Computed values

Q: What does optB86b-vdW on r2SCAN geometries give for La$_{\mathrm{Si}}$ in orthorhombic RhSi in #62 (rich limits set by the pure elements or spontaneous vacancies, ignoring other compounds) (remark: not checked against measurements; may not be converged with the cell's size)?
A: The heat of solution of bulk lanthanum at the Rh-rich limit is 1.11 eV and the heat of solution of bulk lanthanum at the Si-rich limit is 2.68 eV.

Task: estimate the RPBE on r2SCAN geometries result for Pd on Mo's site in Mo2C in Pbcn (remark: not checked against measurements).
Answer: Pd impurity formation energy, referenced to bulk Pd and bulk Mo 1.51 eV

Q: What does r²SCAN give for Cd$_{\mathrm{Zr}}$ in orthorhombic ZrSi$_{2}$ in #63 (remark: not checked against measurements)?
A: The Cd impurity formation energy, referenced to bulk Cd and bulk Zr is 4.76 eV.

Q: What does RPBE on rescaled r2SCAN geometries give for one N atom captured by the Al monovacancy in cubic Ni$_{3}$Al in #221 (N next to 5 Ni, one Ni atom moved from its own site to a site of Al, including the vacancy's formation, N taken from N2 gas, removed Al referred to the pure element) (remark: not checked against measurements; run without spin, though r2SCAN would give the crystal moments)?
A: The energy of solution ΔE$_{sol}$ (ZPE not included) is 3.27 eV and the energy of solution corrected for zero-point vibrations using r2SCAN frequencies is 3.32 eV.

Q: What does r²SCAN give for W$_{\mathrm{Pd}}$ in hexagonal Pd$_{2}$Si in #189 (the lowest of the inequivalent sites) (remark: not checked against measurements)?
A: The W impurity formation energy, referenced to bulk W and bulk Pd is 2.41 eV.

Task: estimate the optB86b-vdW on r2SCAN geometries result for Ir$_{\mathrm{Si}}$ in cubic NiSi$_{2}$ in #225 (rich limits set by the pure elements or spontaneous vacancies, ignoring other compounds) (remark: not checked against measurements; may not be converged with the cell's size).
Answer: heat of solution of bulk iridium at the Ni-rich limit -1.02 eV and heat of solution of bulk iridium at the Si-rich limit -0.53 eV

Task: estimate the PBEsol on rescaled r2SCAN geometries result for one P atom captured by the Al monovacancy in cubic PtAl$_{2}$ in #225 (P next to 4 Pt and 6 Al, including the vacancy's formation, P taken from P2 gas, removed Al referred to the pure element) (remark: not checked against measurements).
Answer: energy of solution ΔE$_{sol}$ (ZPE not included) -0.45 eV and energy of solution corrected for zero-point vibrations using r2SCAN frequencies -0.43 eV

Q: What does DD-PBE0 on r2SCAN geometries give for an Co atom inserted into amorphous GeO$_{2}$ (charge +3, Fermi level at mid-gap, mean over cells' lowest sites) (remark: not checked against measurements; a learned potential made the glass; an electronic state is unsure; this method may prefer other sites)?
A: The solution energy relative to an isolated Co atom is -1.89 eV.

Q: What does optB86b-vdW on r2SCAN geometries give for W$_{\mathrm{Mo}}$ in hexagonal MoP in #187 (rich limits set by the pure elements or spontaneous vacancies, ignoring other compounds) (remark: not checked against measurements)?
A: The heat of solution of bulk tungsten at the Mo-rich limit is 0.50 eV and the heat of solution of bulk tungsten at the P-rich limit is -0.88 eV.

Task: estimate the RPBE on r2SCAN geometries result for Ga on N's site in WN in Pm-3m (remark: not checked against measurements).
Answer: solution energy of Ga relative to bulk Ga and N$_{2}$ 3.21 eV

Task: estimate the PBEsol on rescaled r2SCAN geometries result for one Ar atom captured by the Ti monovacancy in tetragonal TiAl$_{3}$ in #139 (Ar next to 12 Al, including the vacancy's formation, Ar taken from Ar gas, removed Ti referred to the pure element) (remark: not checked against measurements).
Answer: energy of solution ΔE$_{sol}$ (ZPE not included) 6.97 eV and energy of solution corrected for zero-point vibrations using r2SCAN frequencies 7.00 eV

Task: estimate the r²SCAN result for one I atom captured by the Hf monovacancy in cubic HfN in #225 (I next to 6 N and 12 Hf, including the vacancy's formation, I taken from I2 gas, removed Hf referred to the pure element) (remark: not checked against measurements).
Answer: energy of solution ΔE$_{sol}$ (ZPE not included) 8.54 eV and solution energy E$_{sol}$ including zero-point energy 8.56 eV

Task: estimate the r2SCAN+rVV10 on rescaled r2SCAN geometries result for one I atom captured by the Al monovacancy in cubic OsAl in #221 (I next to 8 Os and 6 Al, including the vacancy's formation, I taken from I2 gas, removed Al referred to the pure element) (remark: not checked against measurements).
Answer: energy of solution ΔE$_{sol}$ (ZPE not included) 4.55 eV and energy of solution corrected for zero-point vibrations using r2SCAN frequencies 4.58 eV

Q: What does r²SCAN give for an Ca atom inserted into amorphous La$_{2}$Si$_{2}$O$_{7}$ (charge +2, Fermi level at mid-gap, mean over cells' lowest sites) (remark: not checked against measurements; a learned potential made the glass)?
A: The E$_{sol}$ vs. bulk Ca is -4.42 eV and the solution energy relative to an isolated Ca atom is -6.52 eV.

Q: What does r2SCAN+rVV10 on rescaled r2SCAN geometries give for interstitial C in VSi2 in P6222 (most stable site, C next to 4 Si and 4 V, C taken from diamond) (remark: not checked against measurements)?
A: The energy of solution ΔE$_{sol}$ (ZPE not included) is 2.75 eV.

Q: What does DD-PBE0 on r2SCAN geometries give for Au interstitial in hydrogenated amorphous silicon carbonitride (a-SiCN:H, 39 at.% H) (charge -1, Fermi level at mid-gap, mean over cells' lowest sites) (remark: not checked against measurements; the glass is a bond-switching model)?
A: The solution energy relative to an isolated Au atom is -1.46 eV.